Computed values

crystal; space group; case; method; ΔE_sub [eV]
Ge3Si3N8; P-6; Sb substituting for Si, 1 in 6; PET-OMat-S (machine-learned potential); 5.71